Computed values

MACE-MPA-0 (machine-learned potential) gives monoclinic PbTe₂O₅ [P2₁/c] a lowest zone-centre optic mode frequency (negative when imaginary) of 18.51 cm⁻¹.
MACE-MPA-0 (machine-learned potential) predicts that tetragonal Al₃P₂As [I4̄m2] has a lowest zone-centre optic mode frequency (negative when imaginary) of 116.1 cm⁻¹.
SevenNet-0 (machine-learned potential) gives cubic Gd₃ZnC [Pm3̄m] a lowest zone-centre optic mode frequency (negative when imaginary) of 54.95 cm⁻¹.
PET-OMat-S (machine-learned potential) gives cubic tungsten trioxide (+1.5% biaxial strain in the (001) plane) a lowest zone-centre optic mode frequency (negative when imaginary) of -110.1 cm⁻¹.